Simulation summary

crystal	case	method	result
5-atom iron cluster on the (111) surface of silver	lowest-energy flat-lying configuration	r2SCAN+rVV10	shortest Fe-Fe distance in the cluster 2.32 Å; shortest bond length to surface Ag 2.59 Å; Σq_Bader over the cluster atoms 0.95 e; net Hirshfeld spin moment of the cluster 16.2 μB; E_adh (vs. isolated cluster at its as-adsorbed geometry, positive if bound) 7.20 eV
clean GaN(10-10) surface with an adsorbed Fe_5 cluster	minimum-energy piled-up or vertical arrangement	r2SCAN+rVV10	shortest Fe-Fe distance in the cluster 2.30 Å; shortest bond length to surface N 1.91 Å; Σq_Bader over the cluster atoms 1.56 e; net Hirshfeld spin moment of the cluster 16.2 μB; E_adh (vs. isolated cluster at its as-adsorbed geometry, positive if bound) 8.59 eV